Calculated properties

1. bare TiN(100), reaction [C6H6N]* + SiH3(NSi2H6) → NSi2H6* + [C6H6N]SiH3* at a full inhibitor layer of aniline (bound by aniline → C6H6N* + ½ H2; 4.5 per nm²), less one molecule per cell,, 1.78 nm² cell: r2SCAN+rVV10 (remark: an unconfirmed saddle) reacting Si-N distance at the transition state (shorter of two) 1.99 Å, reacting Si-N distance at the transition state (longer of two) 2.08 Å, reacting N-Ti distance at the transition state 2.14 Å
2. amorphous SiO2 with 4.1 OH per nm², reaction O-[C10H23Si]* + Hf(NMe2)4 → O-Hf(NMe2)3* + [C10H23Si]NMe2 (Hf(NMe2)4 = tetrakis(dimethylamido)hafnium) at a full inhibitor layer of (dimethylamino)dimethyl(octyl)silane (bound by SiMe2(nOct)(NMe2) + H* → SiC10H23* + C2H7N; 2.8 per nm²), 1.45 nm² cell: r2SCAN+rVV10 (remark: one patch of a glass that a learned potential made; the slab has a lower form) reacting Si-N distance at the transition state 1.96 Å, reacting Hf-O distance at the transition state 2.65 Å, reacting Si-O distance at the transition state 2.05 Å, reacting Hf-N distance at the transition state 2.25 Å
3. clean (110) surface of tungsten, reaction SiH2(NEt2)2 → SiH2(NEt2)* + NEt2* (SiH2(NEt2)2 = bis(diethylamino)silane) at a full inhibitor layer of aniline (bound by aniline → C6H6N* + ½ H2; 2.7 per nm²), 1.48 nm² of surface per supercell: r2SCAN+rVV10 (remark: the inhibitors move aside, over an unknown barrier) reacting Si-N distance at the transition state 2.87 Å, reacting Si-W distance at the transition state 2.50 Å, reacting N-W distance at the transition state 2.27 Å